Simulation summary

ScTeCl (space group Cccm, #66) was studied in r2SCAN+rVV10 (remark: without LO-TO splitting), where its highest zone-center phonon frequency equals 310 cm-1.